Computed values

Formula	System	Theory	Remark	¹⁷O NMR quadrupolar coupling parameter C_Q [MHz]	Electric field gradient asymmetry parameter
amorphous phase of InGaZnO₄ (270 K/ps quench)	O atom (bonded to 2 In and 1 Zn; 3.15 Å from the defect) at an O vacancy holding one H (charge -1; as H on metal; the missing O was bonded to 2 In and 1 Zn; nearest metals In at 1.9 Å, In at 2.0 Å, In at 2.6 Å, Ga at 3.2 Å and Ga at 3.3 Å)	DFT-r2SCAN	such values missed their lab check; a learned potential made the glass; metals trap two of the electrons, and in HSE06 such forms are almost never as stable as charge +1; includes a lasting rearrangement of the glass	4.08	0.47